Calculated properties

CsOH in Cmc21
functional: r2SCAN+rVV10
lattice constant a: 4.281 Å
unit-cell parameter b: 11.271 Å
cell length c: 4.432 Å

CuSO4 in Pnma
functional: BLYP
high-frequency dielectric constant: 7.02